Formula	Space group	System	Method	Remark	Substitution energy [eV]
FeCo₃Pt₄	I4/mmm	Mn_Co (next to 4 Co and 8 Pt), 1 in 12	GGA-PBEsol	-	-0.48
TaNbAl2	P4/mmm	W substituting for Ta, 1 in 8	MS1	doubtful: it includes the strain energy of another functional's geometry	0.66
Pd₃Se₂	R3	S_Se, 1 in 14	HSE	-	0.28
Zn₃V₂O₈ (zinc orthovanadate)	Cmce	Au_Zn (site 2 of 2), 1 in 6	r²SCAN	-	4.78